First-principles data

OsBe15Sn16As32 (P-4) by r²SCAN => energy of formation -0.21 eV per atom
CaV4O8 (C2/m), element: V by PBEsol+U+V (U and V by linear response) => largest moment of an atom by PBEsol+U+V 1.51 μB
ordered Hg<sub>0.75</sub>Cd<sub>0.25</sub>Te (P-43m) by HSE06+D3 => net moment 0.00 μB per atom
CrZr8Si7O32 (I-4) by PBE0 => calculated band gap 4.33 eV
Rb16Fe15PdF48 (Fmmm) by r²SCAN+U => bulk modulus 73 GPa
LuMoO4 (C2/c), (010) surface by the study of adsorption in HSE06+D4 (starting from r²SCAN+rVV10's structures) => adsorption energy of H2O by HSE06+D4 -1.01 eV
Ti<sub>3</sub>VN<sub>4</sub> (Pm-3m) by r²SCAN => energy of formation -1.79 eV per atom
ScB<sub>3</sub>O<sub>6</sub> (C2) by r²SCAN => net moment 0.00 μB per atom